We ran r²SCAN on HSE06 geometries on osmium on the zirconium site (OsZr) in monoclinic ZrO2 in P21/c (charge -3, spin 1/2, about C1 symmetry, nucleus: Zr with 7 O at 2.06 to 2.22 Å, 3.55 Å from the atom with the most spin) (remark: hardly checked against measurements for such a metal; this charge is never the stable one; the isotropic part lacks core polarization; in a test radical the isotropic part was over 25% off the all-electron value) and found that its Zr-91 spin-dipolar hyperfine constant A_dip (A∥ = A_iso + 2A_dip) is -0.86 MHz.